First-principles data

Within r2SCAN+SOC, a neutral La-on-Pd antisite (9-fold site) in LaPdTl [P31m] (pure-element reservoirs, 27-atom supercell) (remark: doubtful: it includes the strain energy of another functional's geometry) is found to have a formation energy of 3.00 eV. Within r2SCAN, a neutral Pb vacancy (next to 1 S) in Pb4SSeTe2 [Pm] (32-atom cell, from the pure elements) (remark: doubtful) is found to have a formation energy of 1.81 eV. Within LDA, a neutral Hf-on-Sn antisite (site 1 of 2) in HfSnS₄ [P3m1] (pure-element reservoirs, 48-atom supercell) (remark: doubtful: it includes the strain energy of another functional's geometry) is found to have a formation energy of -2.87 eV. A neutral Pt-on-vanadium antisite (site 2 of 2) in V₂Ir₃Pt₃ [P6̄m2] (pure-element reservoirs, 24-atom supercell) was studied in r2SCAN, where its formation energy equals 2.64 eV. A neutral vacancy on the Y sublattice in YScAl₂N₄ [P2/m] (pure-element reservoirs, 32-atom supercell) was studied in r2SCAN, where its formation energy equals 8.19 eV. Within LDA, a neutral Ge interstitial in Sc7Ge2Te2 [Imm2] (33-atom cell, from the pure elements) (remark: doubtful: it includes the strain energy of another functional's geometry) is found to have a formation energy of -0.61 eV. Within PBEsol, a neutral Li interstitial in Sc2MnS4 [Fd-3m] (28-atom cell, from the pure elements) (remark: not the ground state; doubtful: it includes the strain energy of another functional's geometry) is found to have a formation energy of -1.06 eV. Within r2SCAN, a neutral vacancy on the C sublattice (site 1 of 4) in Hf₃Ta₄C₇ [C2/m] (pure-element reservoirs, 42-atom supercell) is found to have a formation energy of 1.09 eV. Within HSE06, a neutral Si vacancy in YRh2GaSi [P4/nmm] (30-atom cell, from the pure elements) (remark: doubtful: it includes the strain energy of another functional's geometry) is found to have a formation energy of 3.28 eV. Within r2SCAN-L, neutral Cu in an interstitial position in TlIrCrO₆ [P312] (pure-element reservoirs, 27-atom supercell) (remark: doubtful: it includes the strain energy of another functional's geometry) is found to have a formation energy of -0.17 eV. A neutral Cd vacancy (next to 1 S and 3 Se) in Cd2ZnS2Se [P3m1] (24-atom cell, from the pure elements) was studied in LDA (remark: doubtful: it includes the strain energy of another functional's geometry), where its formation energy equals 3.22 eV. A neutral S vacancy (site 1 of 10) in TiSn3NbS10 [P3m1] (45-atom cell, from the pure elements) was studied in r2SCAN (remark: doubtful: it includes the strain energy of another functional's geometry), where its formation energy equals 1.77 eV. Within HSE06, a neutral vacancy on the Ga sublattice (site 2 of 2) in GaAl₃As₄ [R3m] (pure-element reservoirs, 48-atom supercell) (remark: doubtful: it includes the strain energy of another functional's geometry) is found to have a formation energy of 4.46 eV. Within vdW-DF-cx, a neutral vacancy on the P sublattice (site 2 of 2) in Y₈P₃S₄ [C2/m] (pure-element reservoirs, 30-atom supercell) (remark: doubtful: it includes the strain energy of another functional's geometry) is found to have a formation energy of 3.93 eV. A neutral vacancy on the Sc sublattice (site 5 of 6) in YSc₆GaN₈ [Pmm2] (pure-element reservoirs, 32-atom supercell) was studied in PBEsol (remark: doubtful), where its formation energy equals 9.50 eV. Within PBEsol, a neutral Fe-on-Mn antisite (4-fold site) in FeMn₂S₄ [Cm] (pure-element reservoirs, 28-atom supercell) is found to have a formation energy of 0.20 eV. Within MACE-MPA-0 (machine-learned potential), a neutral Cl vacancy in CuH3NCl [I213] (48-atom cell, from the pure elements) is found to have a formation energy of 3.03 eV. A neutral vacancy on the As sublattice (site 2 of 3) in InGa₄As₅ [I4̄m2] (pure-element reservoirs, 30-atom supercell) was studied in AM05 (remark: doubtful: it includes the strain energy of another functional's geometry), where its formation energy equals 3.10 eV. A neutral In-on-Sb antisite (site 2 of 4) in In₅AsSb₄ [Cm] (pure-element reservoirs, 30-atom supercell) was studied in r2SCAN+rVV10 (remark: doubtful), where its formation energy equals 1.50 eV. A neutral N interstitial in Pd15CuIn4 [P4/mmm] (40-atom cell, from the pure elements) was studied in r2SCAN, where its formation energy equals 1.52 eV. A neutral Nb-on-Al antisite in AlNbO₄ (aluminum niobate) [C2/c] (pure-element reservoirs, 24-atom supercell) was studied in PBEsol (remark: doubtful), where its formation energy equals 2.60 eV. Within SevenNet-l3i5 (machine-learned potential), a neutral Ag-on-Sb antisite in AgSbO3 [C2/m] (30-atom cell, from the pure elements) is found to have a formation energy of 6.35 eV. Within PET-MAD-S 1.6 (machine-learned potential), a neutral Al-on-Zn antisite (site 1 of 2) in BaZn₂Al [R3m] (pure-element reservoirs, 32-atom supercell) is found to have a formation energy of 0.00 eV. A neutral Rh-on-Bi antisite in La₅Rh₂Bi [Fmmm] (pure-element reservoirs, 32-atom supercell) was studied in HSE06 (remark: doubtful: it includes the strain energy of another functional's geometry), where its formation energy equals 1.27 eV. A neutral Sn-on-Au antisite (10-fold site) in Au₂Cu₂Sn [I4mm] (pure-element reservoirs, 25-atom supercell) was studied in LDA (remark: doubtful: it includes the strain energy of another functional's geometry), where its formation energy equals 0.15 eV. A neutral Si vacancy (next to 6 Si, 2 Ti, 2 V and 2 Zr) in ZrTiV2Si8 [P1] (36-atom cell, from the pure elements) was studied in r2SCAN, where its formation energy equals 0.13 eV. Within r2SCAN+SOC, a neutral vacancy on the Ti sublattice in Ti₂PdN [P6₃/mmc] (pure-element reservoirs, 32-atom supercell) is found to have a formation energy of 2.96 eV. Within LDA, neutral H in an interstitial position in Ga₂Al₅P₄As₃ [P1] (pure-element reservoirs, 28-atom supercell) (remark: doubtful: it includes the strain energy of another functional's geometry) is found to have a formation energy of 1.41 eV. Within PBEsol, a neutral vacancy on the Cu sublattice (site 2 of 4) in Mg₃YCu₈ [Cm] (pure-element reservoirs, 36-atom supercell) is found to have a formation energy of 1.26 eV. A neutral Ru-on-Al antisite (site 2 of 6) in Ru4IrNiAl6 [P4mm] (48-atom cell, from the pure elements) was studied in r2SCAN, where its formation energy equals 2.66 eV. Within LDA, a neutral P-on-In antisite (site 2 of 4) in In4AlPSb4 [R3m] (30-atom cell, from the pure elements) (remark: doubtful: it includes the strain energy of another functional's geometry) is found to have a formation energy of 2.28 eV. A neutral Rb-on-Cs antisite in CsRbTe [P4/nmm] (pure-element reservoirs, 24-atom supercell) was studied in SevenNet-0+D3(BJ) (machine-learned potential), where its formation energy equals 0.08 eV.